DFT results

r²SCAN run on Ga5 Ti5 Zn2 (C2/m), Ta at the Ti position (next to 6 Ga, 2 Ti and 4 Zn), 20% Ta doping finished: density of states within about 0.4 eV of the Fermi energy = 0.506 states/eV per atom
PBEsol run on Nb1 O8 Ti1 W2(010) surface (Cmmm), 10.3 Å thick film finished: surface formation energy = 1.22 J/m2
PBEsol run on Ca1 O8 Ti2 W1(100) surface (C2/m), 10.5 Å thick film finished: surface formation energy = 0.55 J/m2
PBEsol+DMFT run on 2H-BaNiO3 (P6_3/mmc), Br at the O position, 5.56% Br doping finished: largest long-lived d-shell local moment in the paramagnetic state = 0.455 μ_B, largest unscreened (instantaneous) d-shell local moment = 1.239 μ_B
SevenNet-0 (machine-learned potential) run on UCoP2 (P4/nmm) finished: volume = 15.8 Å³/atom
PET-MAD-S 1.6 (machine-learned potential) run on Bi2 Rh2 Y1(010) surface (Pmmn), 9.5 Å thick film finished: surface formation energy = 0.72 J/m2
HSE06 run on Bi1 Cs1 Li1 Tl1 (R3m) finished: volume = 38.1 Å³/atom
HSE06 run on monazite EuPO4, neutral O vacancy (site 2 of 4), calculated in a cell of 24 atoms (remark: doubtful: the run may have ended in a false, metastable or unconverged electronic or spin state) finished: density of states within about 0.4 eV of the Fermi energy = 0.232 states/eV per atom, highest spin magnetic moment among all atomic sites = 6.306 μ_B
rVV10 run on LuHCl (R-3m), sheet, 3 layers finished: cleavage energy Ecl = 0.32 J/m2
PBEsol run on Nb1 Si2 Ti1 Y2 (P-4m2), neutral Si vacancy, vs. pure elements, 24 atoms/cell finished: defect formation enthalpy ΔHf = 3.53 eV
r²SCAN run on C4 Ta1 Ti3 (Cmmm), Hf at the Ti position (site 1 of 2), 1 in every 12 substituted finished: density of states within about 0.4 eV of the Fermi energy = 0.228 states/eV per atom
HSE06 run on MgLa7 (Fm-3m), neutral La-on-Mg antisite, 32-atom cell finished: density of states within about 0.4 eV of the Fermi energy = 1.071 states/eV per atom
HSE06 run on Y4SnN2S (P-6m2), Te substituting for S, 1 in 4 finished: density of states within about 0.4 eV of the Fermi energy = 0.285 states/eV per atom
SevenNet-0 (machine-learned potential) run on F1 O2 Se1 Tl1 (P2_1/m) finished: volume = 22.9 Å³/atom
BEEF-vdW run on Cs2NaLiTeSe (I212121) finished: heat of formation = -1.10 eV/atom
HISS run on Ba2 Si1 Sn1 Zn2 (P-6m2), Eu at the Ba position, 1 in every 8 substituted finished: density of states within about 0.4 eV of the Fermi energy = 0.220 states/eV per atom, degree of spin polarisation around EF = 6.96 %, total spin magnetic moment of the cell = 7.045 μ_B, highest spin magnetic moment among all atomic sites = 7.008 μ_B